Formula, Case, Method, Remark, Result
a-InZnO (In:Zn = 5:1), "O atom (bonded to 3 In; to 4 In without the defect; 3.02 Å from the defect) at an O vacancy (charge 0; the missing O was bonded to 3 In; nearest metals In at 1.5 Å, In at 1.9 Å, In at 2.7 Å, In at 2.8 Å and Zn at 2.9 Å)", r²SCAN, such values missed their lab check; a learned potential made the glass, quadrupole coupling C_Q of ¹⁷O 1.93 MHz; field-gradient asymmetry η 0.67
a-GaZnO (Ga:Zn = 5:1), "O atom (bonded to 2 Ga and 1 Zn at 1.80 to 2.05 Å), defect-free, melt-quenched sample 6", HSE06 on r2SCAN geometries, "such values missed their lab check; a learned potential made the glass; the sign means little, as η is near 1", quadrupole coupling C_Q of ¹⁷O 5.63 MHz
a-InGaO (In:Ga = 2:1), "O atom (bonded to 2 In and 1 Ga at 1.87 to 2.13 Å), defect-free, melt-quenched sample 6", r²SCAN, such values missed their lab check; a learned potential made the glass, quadrupole coupling C_Q of ¹⁷O 4.90 MHz; field-gradient asymmetry η 0.26
amorphous In-Zn oxide (In:Zn = 2:1), "O atom (bonded to 1 In and 3 Zn; 3.62 Å from the defect) at an O vacancy (charge 0; the missing O was bonded to 3 In and 1 Zn; nearest metals In at 1.7 Å, In at 2.2 Å, Zn at 2.3 Å, In at 2.7 Å and Zn at 3.4 Å)", r²SCAN, such values missed their lab check; a learned potential made the glass; it may ionize in a larger cell, quadrupole coupling C_Q of ¹⁷O 1.48 MHz; field-gradient asymmetry η 0.32